With r2SCAN, we obtain for Si at the bcc Mo Σ13 (431)[-111] symmetric tilt boundary (substituting on the most compressed Mo site, one solute atom per 1.01 nm²) (remark: this method missed its lab check) a segregation energy from a substitutional site in bulk Mo (negative if bound) of -0.77 eV. With RPBE, we obtain for tungsten at the (21-31) twin interface in hexagonal close-packed ruthenium (1.07 solute atoms per nm²) (remark: the same calculation in r2SCAN missed its lab check) a segregation energy from its most stable site in bulk Ru (negative if bound) (most stable site) of -0.21 eV.